Task: estimate the r2SCAN-D4//ωB97X-D3(BJ) result for the reactant complex of the gas-phase reaction WCl5 + HOSiH2OSiH2OH → W(OSiH2OSiH2OH)Cl4 + HCl (doublet; path: proton relay through the neighboring OH; second reactant: a molecular model of a pair of neighbouring silanols; surface modeled: silica) (remark: not checked against measurements; strong spin-orbit coupling is left out).
Answer: H_rel (298 K, separated reactants as zero) -81.2 kJ mol⁻¹

Task: estimate the harmonic transition-state theory on rev-vdW-DF2 result for the reaction AlCl3* → AlCl2* + Cl* on Mo(321) (remark: this method missed its lab check on barriers; it probably has a faster way to split).
Answer: log10 of the rate constant of the forward reaction in s⁻¹ at 200 °C 11.2, log10 of the rate constant of the forward reaction in s⁻¹ at 300 °C 11.5, log10 of the rate constant of the forward reaction in s⁻¹ at 400 °C 11.6, 300 °C reverse rate constant per site at unit coverages, log10(k/s⁻¹) 4.9 and log10 of the reactive uptake coefficient per gas-surface collision at T = 300 °C 0.0

Task: estimate the RPBE//r2SCAN+rVV10 result for Cu(110) slab, initially bare, with F surface coverage of 8.4 atoms per square nanometre (0.72 nm^2 surface supercell) (remark: r2SCAN+rVV10 missed its lab check on level shifts).
Answer: surface work function 6.73 eV and ΔΦ relative to the unmodified surface 2.43 eV

Task: estimate the r²SCAN result for t-phase (P42/nmc) Hf0.5Zr0.5O2 with Y and Ti dopants on 6.25% and 3.12% of the cation sites and compensating vacancies on 1.56% of the O sublattice (cell and ions relaxed to zero stress, single Zr15Hf14Y2TiO63 SQS cell) (remark: not checked against measurements).
Answer: direction-averaged optical permittivity 4.88

Task: estimate the rev-vdW-DF2 result for the reaction CH3CH(CH3)N* → CH3C(CH3)N* + H* on Si-terminated CoSi2(111).
Answer: C-H separation at the saddle point for the dissociating bond 1.53 Å, magnitude of the imaginary vibrational wavenumber at the saddle point, slab kept rigid 903 cm^-1, net Bader charge on the adsorbate in the activated complex -1.17 e and zero-point energy contribution to the forward activation barrier -0.16 eV

Task: estimate the HSE06 on r2SCAN geometries result for a Zn atom (bonded to 4 O; 2.22 Å from the defect) at interstitial H (charge -1; as a hydroxyl; nearest metals Zn at 2.2 Å, In at 2.5 Å, In at 2.6 Å, Ga at 2.7 Å and Zn at 2.7 Å) in amorphous indium gallium zinc oxide with an atomic ratio of In:Ga:Zn = 2:2:1 (remark: such values missed their lab check; a learned potential made the glass; metals trap two of the electrons, and in HSE06 such forms are almost never as stable as charge +1; includes a lasting rearrangement of the glass).
Answer: ⁶⁷Zn quadrupole coupling constant (C_Q) -23.7 MHz

Task: estimate the ωB97M-V//ωB97X-D3(BJ) result for the gas-phase ion-pair formation e⁻ + ZrCl(OH)3 → ZrCl(OH)2⁺ + OH⁻ + e⁻ (remark: not checked against measurements).
Answer: thermochemical onset at 0 K 10.55 eV

Q: What does HISS give for W_In-H complex near the a-Al2O3/a-In3GaZn2O8 interface (6.5 Å from interface 1 on the amorphous In3GaZn2O8 side) (remark: one site in one model; shallow levels aren't counted)?
A: The stable charge state at the a-In3GaZn2O8 VBM is 4 e and the q at E_F = E_CBM of amorphous In3GaZn2O8 is 3 e.

Q: What does rev-vdW-DF2 give for CNC(CH2)NC adsorbed on the Ru(0001) surface precovered with 7.9 × 10^14 CH/cm² (cell cross-section 1.02 nm^2) (remark: the layer rearranges into a lower form than its reference; the layer has a lower arrangement that the search missed)?
A: The d_min(C–Ru), adsorbate C to surface Ru is 2.00 Å, the d_min(N–Ru), adsorbate N to surface Ru is 2.19 Å, the longest intra-adsorbate C-N bond length is 1.40 Å, the r(C–C) within the adsorbate is 1.45 Å and the length of the C–H bond in the adsorbed state is 1.09 Å.

Q: What does GGA-PBEsol give for the bcc W(110) / 1 atomic plane of rock-salt TiN(001) / bcc W(110) junction (layers given from bottom to top, coincidence supercell of 15:12:15 surface cells, strain ≤ 2.2%, close-packed directions rotated by 8° then 8° from one crystal to the next) (remark: the same calculation in r2SCAN missed its lab check; an idealized interface; a layer is distorted or partly rebuilt; a lower structure may exist)?
A: The W_adh (TiN/upper W) is 4.56 J m⁻².

Q: What does r2SCAN+rVV10 give for the etch step (*N)SnF3 + HF(g) + H2O(g) → *NH + H2O(g) + SnF4(g) (HF breaking the last Sn-N back bond, with H2O as the proton's relay; once the site has reacted with 2 HF; Sn in place of the reacting Si atom; the site also has a dative bond to *NH; the site also has a dative bond to *NH2) on (0001)-oriented β-Si3N4 covered by NH2 and NH species at respective areal densities of 6.0 and 6.0 per nm² (supercell cross-section 1.50 nm²) (remark: this method missed its lab check on barriers; a higher saddle may lie on the way; the saddle covers only part of the step)?
A: The reaction barrier measured from the adsorbed initial state is 1.26 eV, the energy of the transition state with respect to the infinitely separated reactants is -0.05 eV, the E_a,rev (from adsorbed products) is 1.72 eV and the overall energy barrier (largest increase from any state to a subsequent one, including desorption) is 3.21 eV.

Q: What does r²SCAN give for the H–vacancy complex in aluminium (Al) (Fm-3m) (H at a site neighboring 3 Al)?
A: The H LVM energy (lowest of 3 modes, fixed host) is 99 meV, the ħω_2 of H in the frozen host (ω_1 ≤ ω_2 ≤ ω_3) is 118 meV and the energy of the highest of the three local vibrational modes of H in a frozen host lattice is 118 meV.

Task: estimate the r2SCAN+rVV10 result for the reaction Ru(EtCp)2 → Ru(EtCp)* + EtCp* (Ru(EtCp)2 = bis(ethylcyclopentadienyl)ruthenium) at a full inhibitor layer of pyridine (bound by pyridine → C5H4N* + ½ H2; 4.7 per nm²) on clean W(110) (simulation cell cross-section 1.48 nm²) (remark: not checked against measurements; from a constrained structure, not a true saddle; the inhibitors move aside, over an unknown barrier).
Answer: energy of the transition state with respect to the separated reactants 7.83 eV, energy barrier with respect to the adsorbed state 8.59 eV and E_TS(inhibited) − E_TS(uninhibited), each at its best site 11.24 eV

Task: estimate the HSE06 ΔSCF result for an added N atom (bonded to 1 H at 1.02 Å, 1 O at 1.40 Å and 2 In at 2.13 to 2.16 Å; 1.1 Å into the amorphous In2O3 from the interface) at an O vacancy with added NH (charge +2; 1.3 Å into the amorphous In2O3 from the interface) in a stack of a-HfO2-coated a-In2O3 (remark: atoms' shifts narrowly missed their lab check; one small model of the interface; includes a wider rearrangement of the stack).
Answer: N 1s core-electron binding energy (CEBE) relative to E_v of amorphous In2O3, after one-point calibration to experiment 397.27 eV

Q: What does LAK on r2SCAN geometries give for a Ga atom (bonded to 4 O; 3.39 Å from the defect) at an O vacancy (charge +2; the missing O was bonded to 2 In and 2 Zn; nearest metals In at 2.0 Å, Zn at 2.2 Å, Zn at 2.3 Å, Ga at 3.4 Å and Ga at 3.8 Å) in low-density amorphous structure of InGaZnO4 at 5.24 grams per cubic centimetre (remark: such values missed their lab check; a learned potential made the glass; includes a lasting rearrangement of the glass)?
A: The C_Q(⁷¹Ga) is 25.3 MHz.

Q: What does LAK on r2SCAN geometries give for an O atom (bonded to 2 In and 2 Ga; 3.67 Å from the defect) at interstitial H (charge -1; as a hydroxyl; nearest metals In at 2.6 Å, In at 2.7 Å, Ga at 2.9 Å, Ga at 3.0 Å and Ga at 3.2 Å) in amorphous In-Ga oxide (In:Ga = 1:2) (remark: such values missed their lab check; a learned potential made the glass; metals trap two of the electrons, and in HSE06 such forms are almost never as stable as charge +1; includes a lasting rearrangement of the glass)?
A: The oxygen-17 quadrupolar coupling C_Q is -1.53 MHz.

Task: estimate the DD-PBE0 on HSE06 geometries result for the Ge_Al–V_Al pair in alpha-aluminum(III) oxide (charge 0, spin 1, about C1 symmetry, nucleus: Al with 6 O at 1.84 to 1.99 Å, 1.87 Å from the atom with the most spin, mean of 2 alike) (remark: the ground state is unsure; the isotropic part lacks core polarization).
Answer: ²⁷Al Fermi contact coupling A_iso -10.0 MHz and ²⁷Al anisotropic hyperfine constant b (A∥ = a + 2b) 0.67 MHz

Q: What does HISS give for a non-defective In–O linkage near the a-SiO2/a-InGaZnO4 heterointerface (model 2) (0.4 Å into the amorphous SiO2 from interface 1, total charge 0, reaction: In-O + H2O → In-OH + H-O) (remark: one path at one site in one model; the bonds that change differ from those named; an end point may not be fully relaxed; may include a change elsewhere in the stack; the start differs between HSE06 and r2SCAN; not checked against measurements)?
A: The activation energy of the forward reaction is 2.42 eV and the ΔE_rxn is 2.15 eV.

Task: estimate the ωB97M-V/C-PCM//B3LYP-D4 result for the aqueous cleavage of the In-O bond of In(OH)2(H2O)-OGa(OH)2(H2O) (a cluster model of an oxide of In, Ga, Zn or Sn, such as IGZO or ITO) by oxalic acid (3 extra explicit H2O, [etchant] = 1 M, incoming ligand coordinates to the metal first) (remark: this method missed its lab check; includes the metal's uptake of water; the metal may hold too few waters; forms with a further bridge, which can be much lower, were left out).
Answer: Gibbs free energy of the reactant complex relative to the separated reactants at 25 °C 28.8 kJ mol⁻¹, ΔG of TS1 for In-O bond formation at 25 °C with respect to the separate reactants 44.7 kJ mol⁻¹, Gibbs free energy of the first intermediate (bond intact, new non-water ligand on the metal) relative to the separated reactants at 25 °C -35.7 kJ mol⁻¹, relative Gibbs energy ΔG of INT2 (bond uncleaved, incoming non-water group bound to the metal, 25 °C, separated reactants as zero) -112.8 kJ mol⁻¹, G(TS3, In-O breaking) − ΣG(isolated reactants) at 25 °C -32.7 kJ mol⁻¹ and G(product complex) − G(separated reactants) at 25 °C -59.7 kJ mol⁻¹

Task: estimate the rev-vdW-DF2 result for the reaction SiClOCH(CH2N(CH3)2)(CH3)* → SiOCH(CH2N(CH3)2)(CH3)* + Cl* on Ni-terminated δ-Ni2Si(100) (axes b < a < c) (remark: not checked against measurements).
Answer: ΔE_r (each adsorbed species calculated separately) -0.01 eV

Task: estimate the r²SCAN result for sodium thallide (NaTl) (Cmcm) (DFT structure at the r2SCAN level, a axis longest and c shortest).
Answer: areal ballistic conductance for transport normal to the (001) plane 0.505 ×10¹⁵ S/m², areal ballistic conductance for transport normal to the (100) plane 0.255 ×10¹⁵ S/m², areal ballistic conductance for transport normal to the (010) plane 0.525 ×10¹⁵ S/m², areal ballistic conductance for transport normal to the (110) plane 0.455 ×10¹⁵ S/m², areal ballistic conductance for transport normal to the (101) plane 0.484 ×10¹⁵ S/m² and areal ballistic conductance for transport normal to the (011) plane 0.497 ×10¹⁵ S/m²

Q: What does RPBE//r2SCAN+rVV10 give for the reaction Sb (second layer) + Si (top layer) → Sb (top layer) + Si (second layer) (direct exchange between the top two layers; the two bonded atoms swap places directly, with no adatom or vacancy to help) on clean Si(001)-2×1 (2.36 nm² cell) (remark: not checked against measurements; a bare dimer is flat rather than buckled in some state)?
A: The ΔE_rxn is -1.13 eV.

Q: What does GGA-PBEsol give for the band of the skeletal bend at C bonded to three C and Hf (mixed with the C-C stretch of CH3 bonded to C; 4 modes per cell) at the reacting site after the step O-H* + Hf(MeCp)2Me(OMe) → O-Hf(MeCp)2(OMe)* + CH4 on (101)-oriented alpha-cristobalite SiO2 with 4.9 Q3 Si-OH surface sites per nm² (supercell cross-section 1.6 nm²) (remark: not checked against measurements; the product may have lower forms)?
A: The per-cell infrared absorption intensity for light polarized normal to the surface is 0.5 km/mol.

Task: estimate the PBE0-D3(BJ)//ωB97X-D3(BJ) result for the gas-phase silylation Al(CH3)2Cl + SiH2Cl2 → Al(SiHCl2)(CH3)2 + HCl (remark: not checked against measurements).
Answer: heat of reaction ΔH at 298 K 155.5 kJ mol⁻¹